Computed values

r2SCAN run on Ba₄TiNb₉O₁₈ in P4/mmm, no. 123 finished: formation enthalpy = -2.9 eV atom⁻¹
r2SCAN run on Bi₃InS₆ in R3m, no. 160 finished: formation enthalpy = -0.5 eV atom⁻¹
r2SCAN run on CaZnSi3O8 in P-1 finished: formation enthalpy = -2.9 eV atom⁻¹
r²SCAN+U run on ZnMnSnO4 in P4122 finished: formation enthalpy = -1.9 eV atom⁻¹
r2SCAN run on Na2BrCl in R-3m finished: formation enthalpy = -1.9 eV atom⁻¹
r2SCAN run on Cu₈Ga₇MoO₁₆ in P1, no. 1 finished: formation enthalpy = -1.3 eV atom⁻¹
r²SCAN+rVV10 run on Sc₄AsTe₃ in Cmmm, no. 65 finished: formation enthalpy = -1.4 eV atom⁻¹
r2SCAN run on NaIrO2 in R-3m finished: formation enthalpy = -1.2 eV atom⁻¹
HSE06 run on Ba₁₇SrCr₁₂S₃₆ in C2, no. 5 finished: formation enthalpy = -1.7 eV atom⁻¹
r2SCAN run on Mn₂FeGe₃ in Cmmm, no. 65 finished: formation enthalpy = -0.1 eV atom⁻¹
r2SCAN run on fergusonite GdNbO₄ finished: formation enthalpy = -3.4 eV atom⁻¹
r2SCAN run on La₄Rh₃Si in Pmm2, no. 25 finished: formation enthalpy = -0.8 eV atom⁻¹
r2SCAN run on TiCo₄Be₃ in P4/mmm, no. 123 finished: formation enthalpy = -0.3 eV atom⁻¹
HSE06+D3 run on ThTe₂Br₂ in C2/m, no. 12 finished: formation enthalpy = -1.4 eV atom⁻¹
r²SCAN+U+rVV10 run on InCrTeO6 in P321 finished: formation enthalpy = -1.8 eV atom⁻¹
r²SCAN+rVV10 run on Sc2GeTe4 in R-3m finished: formation enthalpy = -1.0 eV atom⁻¹
r²SCANh run on Bi₇ScGe₆O₂₄ in R3, no. 146 finished: formation enthalpy = -1.7 eV atom⁻¹
r2SCAN run on colquiriite-type LiCaGaF₆ finished: formation enthalpy = -3.4 eV atom⁻¹
r2SCAN run on ThBC in P4122 finished: formation enthalpy = -0.6 eV atom⁻¹
PBEsol run on tetragonal Ta₅Si₃ finished: formation enthalpy = -0.6 eV atom⁻¹; vs experiment: formation enthalpy -335 kJ/mol, or -0.434 eV/atom (298 K)
HSE06+D3 run on MgSb2Te4 in R-3m finished: formation enthalpy = -0.4 eV atom⁻¹
r2SCAN run on Ca₄SiN₄ in P2₁/c, no. 14 finished: formation enthalpy = -1.3 eV atom⁻¹
r2SCAN run on NiV₉O₁₅ in P1̄, no. 2 finished: formation enthalpy = -2.5 eV atom⁻¹
r2SCAN run on Pd₂Sn in Pnma, no. 62 finished: formation enthalpy = -0.5 eV atom⁻¹
r²SCANh run on Mg7Hg8NiO16 in C2/m finished: formation enthalpy = -1.6 eV atom⁻¹
r²SCAN+rVV10 run on 1T-VS₂ finished: formation enthalpy = -1.0 eV atom⁻¹
HSE06 run on Ca₃Ga₂O₆ in Pc, no. 7 finished: formation enthalpy = -2.5 eV atom⁻¹
r2SCAN run on AgBe35O36 in Cm finished: formation enthalpy = -2.8 eV atom⁻¹
r²SCAN+rVV10 run on Sc₄TiCo₅ in P4/mmm, no. 123, without spin polarization finished: formation enthalpy = -0.2 eV atom⁻¹
r2SCAN run on Ni₃Pd₂ in R3̄m, no. 166 finished: formation enthalpy = 0.1 eV atom⁻¹
HSE06+D3 run on In2GeSe in I-42d finished: formation enthalpy = -0.2 eV atom⁻¹
r²SCAN+rVV10 run on AgZnGaTe₃ in C222₁, no. 20 finished: formation enthalpy = -0.4 eV atom⁻¹